{"compound": "Pt2Se3Te", "space_group": "Pm", "method": "r2SCAN+D3(BJ)", "a [Å]": 5.187, "b [Å]": 3.814, "lattice constant c [Å]": 6.609}
{"compound": "As3 Ga5 N1 P1", "space_group": "Imm2", "system": "sulfur incorporated on the nitrogen sublattice, substituted fraction x = 1/5", "method": "r²SCAN", "a [Å]": 3.865, "b [Å]": 3.866, "lattice constant c [Å]": 26.84, "average distance from the impurity site to the 4 nearest atoms [Å]": 2.553, "relative change in mean atomic volume [%]": 2.593}